Calculated properties

Ni2Au2CdGe (space group P-6m2) / PET-OMat-S (machine-learned potential) / shear modulus (Hill average) 18.48 GPa / Young's modulus (Hill average) 52.98 GPa / elastic constant C11 175.8 GPa / elastic constant C12 124.0 GPa / elastic constant C13 99.09 GPa / elastic constant C33 193.5 GPa
orthorhombic Ca2ScNbO6 (space group Pmm2) / DFT (PBEsol) / shear modulus (Hill average) 45.35 GPa / Young's modulus (Hill average) 119.6 GPa / Poisson's ratio (Hill average) 0.319 / longitudinal speed of sound in a polycrystal 6.540 km/s / transverse speed of sound in a polycrystal 3.374 km/s
rhombohedral MnBr2 (space group R-3m) / DFT-LDA (remark: not the ground state) / shear modulus (Hill average) 12.67 GPa / Young's modulus (Hill average) 33.02 GPa / elastic constant C11 66.73 GPa / elastic constant C12 23.24 GPa / elastic constant C13 14.19 GPa / elastic constant C33 32.93 GPa
hexagonal TaNbN2 (space group P-6m2) / PET-OMAD-S (machine-learned potential) / shear modulus (Hill average) 180.3 GPa / Young's modulus (Hill average) 451.9 GPa / elastic constant C11 528.1 GPa / elastic constant C12 201.8 GPa / elastic constant C13 187.4 GPa / elastic constant C33 538.7 GPa
Br2Cl3F3 (space group Cm) / PET-MAD-S 1.6+D3(BJ) (machine-learned potential) / shear modulus (Hill average) 8.48 GPa / Young's modulus (Hill average) 21.36 GPa / Poisson's ratio (Hill average) 0.259
orthorhombic GeZrO4 (space group Cmmm) / DFT (PBEsol) / shear modulus (Hill average) 107.7 GPa / Young's modulus (Hill average) 277.4 GPa / Poisson's ratio (Hill average) 0.288 / longitudinal speed of sound in a polycrystal 7.978 km/s / transverse speed of sound in a polycrystal 4.354 km/s
rutile TiO2 (space group P42/mnm), on the lattice of MoO2 / DFT (PBE) / shear modulus (Hill average) 90.68 GPa / Young's modulus (Hill average) 224.3 GPa / elastic constant C11 203.4 GPa / elastic constant C12 91.35 GPa / elastic constant C13 108.3 GPa [experimental value: unstrained TiO2 (rutile, P42/mnm): shear modulus 109.48 GPa (single crystal, 298 K, Hill average from single-crystal constants, Brillouin scattering), Young's modulus 283 GPa (ceramic), C11 267.4 GPa (single crystal), C12 176 GPa (single crystal, 293 K), C13 149 GPa (single crystal, 293 K)]
rhombohedral PbZnSeTe (space group R3m) / DFT-LDA / shear modulus (Hill average) 11.03 GPa / Young's modulus (Hill average) 29.71 GPa / elastic constant C11 57.81 GPa / elastic constant C12 25.96 GPa / elastic constant C13 22.96 GPa
cubic Na3SbSe4 (space group I-43m) / PET-OMAD-S (machine-learned potential) / shear modulus (Hill average) 6.95 GPa / Young's modulus (Hill average) 18.77 GPa / elastic constant C11 35.60 GPa / elastic constant C12 13.58 GPa / elastic constant C44 5.06 GPa / Poisson's ratio (Hill average) 0.350
orthorhombic Fe3Ni4Hg (space group Pmmm) / PET-OMat-S (machine-learned potential) / shear modulus (Hill average) 66.89 GPa / Young's modulus (Hill average) 168.5 GPa
hexagonal InBi (space group P63/mmc) / PET-OMat-S (machine-learned potential) / shear modulus (Hill average) 6.07 GPa / Young's modulus (Hill average) 17.38 GPa / energy relative to the P4/nmm structure 55.81 meV/atom / Poisson's ratio (Hill average) 0.432 / longitudinal speed of sound in a polycrystal 2.454 km/s / transverse speed of sound in a polycrystal 0.850 km/s
Al8C3Si3 (space group C2/m) / SevenNet-0 (machine-learned potential) (remark: doubtful: it relaxed to a cell whose proportions differ from the given one's by over 8%) / shear modulus (Hill average) 31.80 GPa / Young's modulus (Hill average) 84.61 GPa / Poisson's ratio (Hill average) 0.330 / longitudinal speed of sound in a polycrystal 6.979 km/s / transverse speed of sound in a polycrystal 3.513 km/s / elastic Debye temperature 470.6 K
trigonal CdZnSe2 (space group P3m1) / DFT (r2SCAN) / shear modulus (Hill average) 20.34 GPa / Young's modulus (Hill average) 54.46 GPa / elastic constant C11 81.69 GPa / elastic constant C12 43.51 GPa / elastic constant C13 37.72 GPa
cubic SnGe (space group F-43m) / PET-OMAD-S (machine-learned potential) / shear modulus (Hill average) 25.37 GPa / Young's modulus (Hill average) 64.95 GPa / elastic constant C11 72.27 GPa / elastic constant C12 37.59 GPa / elastic constant C44 32.75 GPa
ScInTiSiO7 (space group P1) / MACE-MPA-0 (machine-learned potential) / shear modulus (Hill average) 51.99 GPa / Young's modulus (Hill average) 137.7 GPa / Poisson's ratio (Hill average) 0.324 / longitudinal speed of sound in a polycrystal 7.037 km/s / transverse speed of sound in a polycrystal 3.588 km/s / elastic Debye temperature 509.1 K
trigonal Ba3Zr2SnO9 (space group P-3m1) / SevenNet-l3i5 (machine-learned potential) / shear modulus (Hill average) 87.97 GPa / Young's modulus (Hill average) 220.3 GPa / elastic constant C11 262.7 GPa / elastic constant C12 88.48 GPa / elastic constant C13 93.33 GPa / elastic constant C33 258.6 GPa
zinc-blende GaP (space group F-43m) / DFT (PBEsol) / shear modulus (Hill average) 53.55 GPa / Young's modulus (Hill average) 132.9 GPa / elastic constant C11 135.5 GPa / elastic constant C12 60.44 GPa / elastic constant C44 67.97 GPa [experimental value: shear modulus 56.5 GPa, Young's modulus 142.9 GPa (zincblende, isotropic polycrystal average), C11 141.2 GPa (single crystal, 300 K), C12 62.53 GPa (single crystal, 300 K), C44 70.47 GPa (single crystal, 300 K)]
monoclinic La2ScAlO6 (space group P21/c) / MACE-MPA-0 (machine-learned potential) / shear modulus (Hill average) 90.83 GPa / Young's modulus (Hill average) 231.8 GPa
rhombohedral In2Pd3Ge (space group R-3m) / SevenNet-0 (machine-learned potential) / shear modulus (Hill average) 15.28 GPa / Young's modulus (Hill average) 44.00 GPa / elastic constant C11 144.5 GPa / elastic constant C12 103.0 GPa / elastic constant C13 102.5 GPa / elastic constant C33 205.4 GPa
trigonal TaSi4C5 (space group P3m1) / MACE-MPA-0 (machine-learned potential) / shear modulus (Hill average) 113.2 GPa / Young's modulus (Hill average) 286.8 GPa / elastic constant C11 376.4 GPa / elastic constant C12 122.3 GPa / elastic constant C13 101.1 GPa / elastic constant C33 442.6 GPa
monoclinic H4MgO2Cl2 (space group C2/m) / DFT (PBEsol) / shear modulus (Hill average) 10.21 GPa / Young's modulus (Hill average) 26.59 GPa / Poisson's ratio (Hill average) 0.302 / longitudinal speed of sound in a polycrystal 4.296 km/s / transverse speed of sound in a polycrystal 2.286 km/s
monoclinic Mn3Fe4Ni (space group C2/m) / MEAM (force field) / shear modulus (Hill average) 67.82 GPa / Young's modulus (Hill average) 178.3 GPa
rhombohedral Mg2ZrGeO6 (space group R3) / DFT (PBE) / shear modulus (Hill average) 74.44 GPa / Young's modulus (Hill average) 189.2 GPa / elastic constant C11 283.1 GPa / elastic constant C12 122.5 GPa / elastic constant C13 65.49 GPa
B1 InN / DFT (PBEsol) / shear modulus (Hill average) 104.6 GPa / Young's modulus (Hill average) 262.6 GPa / energy relative to the wurtzite structure 165.3 meV/atom / Poisson's ratio (Hill average) 0.255 / longitudinal speed of sound in a polycrystal 6.111 km/s / transverse speed of sound in a polycrystal 3.503 km/s
TlAlPAs (space group P3m1), on the lattice of InAlPAs / DFT (r2SCAN) / shear modulus (Hill average) 33.52 GPa / Young's modulus (Hill average) 87.47 GPa / elastic constant C11 121.5 GPa / elastic constant C12 54.37 GPa / elastic constant C13 42.14 GPa
tetragonal PtCdSeTe (space group P4/mmm) / PET-OMAD-S (machine-learned potential) / shear modulus (Hill average) 28.12 GPa / Young's modulus (Hill average) 76.93 GPa / elastic constant C11 137.8 GPa / elastic constant C12 111.7 GPa / elastic constant C13 46.16 GPa / elastic constant C33 191.5 GPa
Li2FeSiO4 (space group Amm2) / PET-OMat-S (machine-learned potential) / shear modulus (Hill average) 60.74 GPa / Young's modulus (Hill average) 125.8 GPa / highest zone-centre vibration of the computed cell 883.8 cm⁻¹ / Poisson's ratio (Hill average) 0.036 / longitudinal speed of sound in a polycrystal 6.333 km/s / transverse speed of sound in a polycrystal 4.394 km/s
orthorhombic RuCo3 (space group Cmc21) / SevenNet-0 (machine-learned potential) / shear modulus (Hill average) 49.92 GPa / Young's modulus (Hill average) 138.6 GPa / Poisson's ratio (Hill average) 0.388 / longitudinal speed of sound in a polycrystal 5.229 km/s / transverse speed of sound in a polycrystal 2.237 km/s / elastic Debye temperature 332.9 K
trigonal HgCdS2 (space group P3m1) / rev-vdW-DF2 / shear modulus (Hill average) 13.91 GPa / Young's modulus (Hill average) 38.47 GPa / elastic constant C11 74.29 GPa / elastic constant C12 48.16 GPa / elastic constant C13 39.65 GPa / elastic constant C33 87.02 GPa
α-PbO2-type SnO2 (space group Pbcn) / DFT (PBEsol) / shear modulus (Hill average) 81.47 GPa / Young's modulus (Hill average) 212.8 GPa / Poisson's ratio (Hill average) 0.306 / longitudinal speed of sound in a polycrystal 6.459 km/s / transverse speed of sound in a polycrystal 3.414 km/s [experimental value: SnO2 (P42/mnm): shear modulus 98 GPa (polycrystal, 293 K), Young's modulus 263 GPa (298 K), Poisson's ratio 0.291 (polycrystal, 293 K); SnO2 (cassiterite, P42/mnm): longitudinal speed of sound 6.95 km/s; SnO2 (rutile, P42/mnm): transverse speed of sound 3.84 km/s]
Al2NP (space group R3m) / MACE-MPA-0 (machine-learned potential) / shear modulus (Hill average) 53.11 GPa / Young's modulus (Hill average) 137.8 GPa / elastic constant C11 174.6 GPa / elastic constant C12 76.63 GPa / elastic constant C13 67.12 GPa / elastic constant C33 262.1 GPa
RbCuTaN2 (space group P-4m2) / MACE-MPA-0 (machine-learned potential) / shear modulus (Hill average) 16.26 GPa / Young's modulus (Hill average) 44.13 GPa / elastic constant C11 115.8 GPa / elastic constant C12 83.95 GPa / elastic constant C13 18.54 GPa / elastic constant C33 56.17 GPa